| Formula | Functional | Remark | Static dielectric constant |
|---|---|---|---|
| amorphous Si78B12Al10 oxide | r2SCAN | a learned potential made the glass | 3.95 |